Computed values

MoSi2, step along [1-11] on the (110) surface, C11b structure, unreconstructed, one layer high, from the vicinal (3 2 -1) surface with terraces 9.8 Å wide, third lowest-energy edge termination in PBEsol at midway chemical potentials, whose least coordinated atom is Mo with 5 neighbours, with 1 fewer Si atom per period than the crystal and its terraces would have, mean over the Si atoms with 8 neighbours within 3.13 Å by GGA-PBEsol => outward displacement from the bulk position normal to the vicinal surface -0.03 Å, mean bond strain with respect to the bulk crystal -0.2 %
Sn–I pair (neutral atoms, isolated), lowest-energy state found, classical scattering from the repulsive branch, as a function of c.m. collision energy by scalar-relativistic PBE0 (remark: not checked against measurements) => momentum-transfer cross section at 100 eV 5.82 Å², momentum-transfer cross section at 300 eV 3.72 Å², momentum-transfer cross section at 1000 eV 2.12 Å², momentum-transfer cross section at 3000 eV 1.13 Å²
InGaZnO4 in the amorphous state, Ga atom (bonded to 4 O; 3.96 Å from the defect) at an O vacancy holding one H (charge -1; as H on metal; the missing O was bonded to 1 In and 3 Zn; nearest metals Zn at 1.7 Å, Zn at 1.9 Å, Zn at 2.6 Å, In at 3.1 Å and Ga at 3.3 Å) by HSE06 on r²SCAN geometries (remark: such values missed their lab check; a learned potential made the glass; metals trap two of the electrons, and in HSE06 such forms are almost never as stable as charge +1) => nuclear quadrupole coupling constant C_Q of ⁷¹Ga -20.7 MHz
gas-phase dissociative electron attachment e⁻ + Ni(CO)2(CNMe) → Ni(CO)2⁻ + CNMe, CNMe: methyl isocyanide by B2GP-PLYP-D3(BJ)//ωB97X-D3(BJ) (remark: not checked against measurements; the double hybrid and the other functionals disagree; spin-contaminated) => 0 K thermochemical threshold energy 3.23 eV
bare W(100), one impact of a neutral 15 eV He atom, incident along the normal, on a line that passes 0.81 Å from W at the top and 1.67 Å from W 1.5 Å below the top, slab at 0 K, depths below the host's highest atom, negative above it by r²SCAN molecular dynamics (remark: one trajectory, not a mean) => potential energy change ΔV at 0.5 fs along the trajectory 0.02 eV, potential energy change ΔV at 2.9 fs along the trajectory 0.08 eV, potential energy change ΔV at 5.3 fs along the trajectory 0.23 eV, potential energy change ΔV at 7.8 fs along the trajectory 1.15 eV, potential energy change ΔV at 10.6 fs along the trajectory 8.79 eV, potential energy change ΔV at 11.1 fs along the trajectory 9.34 eV
gaseous Ga(tfac), tfac: trifluoroacetylacetonato by PBE0-D3(BJ) => d_min(Ga-O), central atom to ligand 2.057 Å, upper end of the range of central Ga to ligand O distances 2.063 Å, IAO atomic charge at the Ga centre 0.45 e, net atomic charge of the central gallium atom by Bader partitioning 0.76 e
gaseous SeI4, name: selenium tetraiodide by binary-encounter-Bethe (BEB) theory on Hartree-Fock orbitals with an ωB97M-V threshold (remark: not checked against measurements) => maximum of the total ionization cross section σ_ion(E) for electron collisions 24.9 Å², electron energy E_max at peak ionization cross section 54 eV
interstitial N2 molecule in amorphous In-Ga-Zn oxide (In:Ga:Zn = 4:1:1), site next to a void, relaxing at q = 0 to an N2 molecule with one N–In bond of 2.41 Å and no metal bond on the other N, Fermi level at the CBM, referenced to gas-phase N2 by HSE (remark: a learned potential made the glass; not checked against measurements; without dispersion; one site in one model) => formation energy at charge 0 1.03 eV
non-crystalline In–Ga–Zn oxide with [In]:[Ga]:[Zn] = 2:1:2, 91 O atoms, pristine structure from quench run 3 by r²SCAN (remark: not checked against measurements; a learned potential made the glass) => average initial-state O 1s binding energy shift of the 12 atoms bonded to 2 In and 2 Zn, relative to the average over all O atoms 0.05 eV, mean initial-state O 1s BE shift of the 4 atoms with 3 In nearest neighbors (vs. the overall O mean) -0.36 eV, average initial-state O 1s binding energy shift of the 6 atoms bonded to 3 In and 1 Ga, relative to the average over all O atoms 0.19 eV, average initial-state O 1s binding energy shift of the 6 atoms bonded to 3 In and 1 Zn, relative to the average over all O atoms 0.15 eV, mean initial-state O 1s BE shift of the 5 atoms with 4 In nearest neighbors (vs. the overall O mean) 0.14 eV, average initial-state O 1s binding energy shift of the 4 atoms bonded to 1 In and 2 Ga, relative to the average over all O atoms 0.12 eV
surface-fluorinated monoclinic HfO2(-111) (F coverage: 18.3 atoms/nm²), ligand transfer F* + SiCl3(CH3) → Cl* + SiFCl2(CH3), which hands Cl to a top Hf atom (originally bonded to 5 F and 3 O), periodic surface cell, 1.31 nm² in area by transition-state theory on rev-vdW-DF2//r²SCAN+rVV10 (remark: r2SCAN+rVV10 missed its lab check on barriers; the products lie above the transition state; the starting site has a lower form; the surface is metastable, as it has a lower form) => base-10 logarithm of the forward rate per unoccupied site in s⁻¹, from the gas at 1 Torr, 150 °C -9.5, base-10 logarithm of the forward rate per unoccupied site in s⁻¹, from the gas at 1 Torr, 250 °C -7.7, base-10 logarithm of the forward rate per unoccupied site in s⁻¹, from the gas at 1 Torr, 350 °C -6.5, base-10 logarithm of the forward rate constant in s⁻¹ at 150 °C, with the adsorbed state as the initial state -1.8, base-10 logarithm of the forward rate constant in s⁻¹ at 250 °C, with the adsorbed state as the initial state 0.6, base-10 logarithm of the forward rate constant in s⁻¹ at 350 °C, with the adsorbed state as the initial state 2.3
non-crystalline In–Ga–Zn oxide with [In]:[Ga]:[Zn] = 1:4:1, Ga atom (with a share of the trapped electrons; neighbours O at 1.89, 1.90 and 1.93 Å; nearest metal In at 2.61 Å; 1.55 Å from the defect) at an O vacancy (charge 0; the missing O was bonded to 1 In and 2 Ga; nearest metals In at 1.1 Å, Ga at 1.5 Å, Ga at 3.2 Å, Ga at 3.3 Å and Ga at 3.4 Å) by r²SCAN (remark: a learned potential made the glass; includes a lasting rearrangement of the glass) => number of s electrons gained within the atom's sphere on introducing the defect 0.10
3C-SiC in F-43m, N interstitial, global-minimum configuration found for each charge state by HSE (remark: the spin is unsure; not checked against measurements) => donor level (0/+) above Ev 1.12 eV, pressure derivative of the (+1/0) level position above the valence-band maximum 6 meV/GPa, rate of change with pressure of EC − ET for the (+1/0) level -9 meV/GPa
zinc-blende GaP in F-43m, W on Ga's site, charge +1, 2 unpaired electrons, no free-carrier scattering, 1e20 defects/cm³ by r²SCAN + T-matrix and Boltzmann transport (remark: this method missed its lab check on dopants that give free carriers; the defect's scattering is probably a little low; leaves out scattering by the defect's spin or reorientation) => κL at 200 K 51.2 W/m·K, κL at 400 K 29.1 W/m·K, κL at 600 K 21.1 W/m·K
wurtzite AlN doped with 25% Sc on the cation sites, with the dopants aligned in continuous columns along the c axis, Al36Sc12N48 periodic cell, no epitaxial constraint, relaxed lattice by GGA-PBEsol (remark: the same calculation in r2SCAN+rVV10 missed its lab check) => optical dielectric constant normal to the c-axis 5.22, εzz^∞ (z ∥ c) 5.45
CH3F adsorbed on NiAl(110) exposing both Al and Ni atoms by rev-vdW-DF2 => change in zero-point energy upon adsorption 0.03 eV, q_Bader(ads) -0.08 e, work-function difference between the surface with and without the adsorbate, one adsorbate per 0.94 nm² -0.72 eV, largest harmonic frequency of the adsorbed species 3072 cm^-1
appearance of H⁺ from gaseous CH3CHFCH3 under electron impact (co-products: CH3CFCH3 + 2 e⁻), parent molecule: 2-fluoropropane by ωB97M-V//ωB97X-D3(BJ) => 0 K thermochemical threshold energy 17.57 eV
aluminum oxide Al2O3, primary O recoil, structure: corundum, PKA coordination: 4 Al, cell: 190 atoms, temperature: 0 K, recoil angle to a bond axis: ~3° (away from that neighbor), angle from head-on to a bonded neighbor: 45°, angle to c axis: 60°, impact parameter: 1.0 Å (O atom 4.5 Å ahead), recoil energy: 35.7 eV, one trajectory by PBEsol on r²SCAN geometries (remark: not checked against measurements) => total formation energy of the relaxed residual defects 10.86 eV
Zr-doped InGaZnO4 (R3m, 6.25% of Zn sites, 7.7×10²⁰ cm⁻³), Ga and Zn ordered into separate layers, periodic impurities in the neutral charge state, lattice vectors from r2SCAN before doping, SOC off by LAK on r²SCAN geometries (remark: not checked against measurements) => VBM energy of the doped crystal relative to the pristine VBM, after alignment at the host cores -0.082 eV, VBM spectral weight 80 %, Zr character of the VBM 0.1 %, change in CBM energy due to doping, with the host atom cores as reference -0.018 eV, conduction-band-edge spectral weight after doping 99 %, Zr contribution to the conduction band minimum 0.4 %
the reaction Ti(NH3)F3* → TiF3* + NH3* on N/Ti-terminated TiN(100) by RPBE//rev-vdW-DF2 (remark: this method puts whole depositions too far uphill) => reaction energy E_rxn, non-interacting separate adsorbates 0.31 eV
the gas-phase oxidative addition Mo(CH2CHCH2)Cp(CO) + H2 → MoH2(CH2CHCH2)Cp(CO) by transition-state theory with Eckart tunneling on PBE0-D3(BJ)//ωB97X-D3(BJ) (remark: the same calculation in ωB97M-V missed its lab check on rates; in ωB97M-V at 300 °C it's limited by collisions, so only an upper bound; overstated, as the saddle lies below the reactants; may be far slower at low pressure) => log₁₀[k∞(100 °C)/(cm³ molec⁻¹ s⁻¹)] -8.8, log₁₀[k∞(200 °C)/(cm³ molec⁻¹ s⁻¹)] -8.8, log₁₀[k∞(300 °C)/(cm³ molec⁻¹ s⁻¹)] -8.7, log₁₀[k∞(400 °C)/(cm³ molec⁻¹ s⁻¹)] -8.7
Si–O bond cleavage in SiF3-OSi(NH2)3 (silicon oxynitride cluster model) via acid hydrolysis with H3O⁺ in water, with 3 extra explicit water molecules and 1 M etchant, via an associative route by ωB97M-V/SMD//B3LYP-D4 (remark: this method missed its lab check) => gas-phase electronic contribution to the activation free energy at 25 °C 21.1 kJ mol⁻¹, solvation contribution to the Gibbs free energy of activation (implicit solvent, 25 °C) 18.1 kJ mol⁻¹, contribution of the zero-point energy change to the free energy of activation at 25 °C -9.2 kJ mol⁻¹, thermal enthalpy component of the free energy barrier at 25 °C 1.2 kJ mol⁻¹, -TΔS term in the Gibbs free energy barrier at 25 °C -2.5 kJ mol⁻¹
aqueous conversion of [Ti(C5H7O2)(OH)3(H2O)] (distorted octahedral, singlet, ligand bound by 2 carbonyl O) to [TiO(C5H7O2)(OH)(H2O)] (square pyramidal, singlet, ligand bound by 2 carbonyl O), balanced by liquid water; ligand, in any protonation state: acetylacetonate by r²SCAN-D4/SMD//B3LYP-D4 with no outer waters (remark: not checked against measurements) => ΔG° at 25 °C 17.2 kJ mol⁻¹
beta-ZrF4 (100), reaction Zr* + 4 F* + 2 H(Me2amd)(g) → Zr vacancy + ZrF2(Me2amd)2(g) + 2 HF(g) (Me2amd = N,N'-dimethylacetamidinate) at a top Zr atom (originally bonded to 6 F), periodic surface cell, 1.54 nm² in area by ωB97M-V//r²SCAN+rVV10 (remark: r2SCAN+rVV10 missed its lab check on which materials etch) => overall reaction energy per removed atom 4.23 eV
CH2 adsorbed on Ir(111), with a quarter layer of O in fcc hollows (2×2), coverage 0.98 per nm², intact by r²SCAN+rVV10 (remark: partly dissociated, with a bond stretched by over 18%; at best metastable, as a reacted form is lower in r2SCAN+rVV10) => deformation energy of the surface 0.23 eV, molecular deformation energy on adsorption 0.94 eV, adsorbate-surface interaction energy E_int at the adsorbed geometry -5.29 eV, nonlocal vdW term of the adsorption energy -0.21 eV, change in zero-point energy upon adsorption 0.13 eV, highest adsorbate harmonic frequency 3082 cm^-1
gas-phase ion-pair formation e⁻ + AlH2(NHtBu) → AlH2⁻ + NHtBu⁺ (rearranged) + e⁻ by ωB97M-V//ωB97X-D3(BJ) (remark: not checked against measurements) => 0 K thermochemical threshold energy 8.24 eV
rutile GeO2 in P42/mnm, Zr on Ge's site, charge 0, atom: Ge with 6 O at 1.86 to 1.92 Å, 2.9 Å from the defect by PBEsol ΔSCF on r²SCAN geometries (remark: such values missed their lab check) => binding-energy shift of the Ge 2p photoemission peak from its position in the defect-free material -0.08 eV
OH-terminated amorphous SiO2 (4.1 OH nm⁻²), tris(acetylacetonato)iridium adsorbed on a full inhibitor layer of (dimethylamino)trimethylsilane (bound by SiMe3(NMe2) + H* → SiC3H9* + C2H7N; 2.8 per nm²), 1.45 nm² of surface per supercell by transition-state theory on ωB97M-V//r²SCAN+rVV10 (remark: not checked against measurements; crowded by its periodic images; one patch of a glass that a learned potential made; the slab has a lower form; with estimated vibrations) => activation energy of non-dissociative desorption at 250 °C (Arrhenius) 0.89 eV, log10 k_des (k_des in s⁻¹) for desorption of the intact molecule at 150 °C 8.2, log10 k_des (k_des in s⁻¹) for desorption of the intact molecule at 250 °C 10.3, log10 k_des (k_des in s⁻¹) for desorption of the intact molecule at 350 °C 11.7
SiBCN glass (H atomic fraction 8%, model stoichiometry Si28B24N54C8H10), one Kr atom, bottleneck of a single cell, ring of 4 Si + 3 B + 7 N, center 1.6 Å from nearest unperturbed host atom, min. contact Kr–B 2.17 Å by r²SCAN+rVV10 (remark: not checked against measurements; the glass is a bond-switching model) => activation energy for permeation, from the gas phase to the top of the easiest path through the glass 5.74 eV, migration barrier from the lowest-energy site to the highest saddle point on the most favorable path through the glass 5.78 eV, ZPVE contribution to the permeation energy barrier 0.03 eV
α-Si3N4, Br on the N site, substitutional on Wyckoff letter c (multiplicity 6), silicon coordination number 3, mean neighbour distance 1.73 Å by DD-RSH-CAM (remark: a charge may not be stable) => emission FWHM at room temperature for hole capture in charge state -1 0.71 eV
layered hexagonal Al0.75Sc0.25N alloyed with Ga (8.33% of the cation sublattice), flat layers imposed, in-plane cell vectors of the wurtzite phase's (0001) plane scaled by +2% biaxial strain, one special quasi-random Al32Sc12Ga4N48 cell by GGA-PBEsol (remark: not checked against measurements) => ΔE vs. wurtzite film 145.4 meV per formula unit
Mo3Al intermetallic in Pm-3n, suspended (100)-oriented film, 0.93 nm in thickness,, thickness: 7 atomic layers, termination: Al/Mo on each face, T = 300 K, J ∥ more conductive in-plane <100> axis by RPBE on rescaled r²SCAN geometries (remark: not checked against measurements) => conductance per unit width in the ballistic limit (Fermi energy shifted by -0.2 eV) 7.48 G₀/nm, conductance per unit width in the ballistic limit (Fermi energy shifted by -0.1 eV) 7.81 G₀/nm, conductance per unit width in the ballistic limit (Fermi energy shifted by +0.1 eV) 6.69 G₀/nm, conductance per unit width in the ballistic limit (Fermi energy shifted by +0.2 eV) 7.43 G₀/nm
bare Ru(0001), C atom (in C4O4W; bonded to O and W, and to 2 Ru of the surface; one of 2 alike) of the adsorbed product of the step W(CO)5* → W(CO)4* + CO* (earlier: W(CO)6 dissociates at its bond to CO), coverage 0.99 per nm² by RPBE ΔSCF on r²SCAN+rVV10 geometries (remark: its lab check passed, but had no case like this; the product may have lower forms) => C 1s binding energy (referenced to the Fermi level, calibrated to one measured line) 284.97 eV